{"formula": "aqueous [Ce(C9H6NO)(H2O)6]²⁺", "case": "square antiprismatic, doublet, ligand bound by 1 phenolic O and 1 ring N; ligand, in any protonation state: 8-hydroxyquinolinate", "xc": "B3LYP-D4/C-PCM with no outer waters", "cerium–phenolic O bond length [Å]": 2.320, "Ce–N(ring) distance [Å]": 2.676, "r_min(Ce–O_water) [Å]": 2.588, "largest Ce–Ow bond distance [Å]": 2.640}